[r2SCAN] Ti2RhAl5 (C2/m, no. 12): mean Rh-site bond distance (CN = 12) = 2.791 Å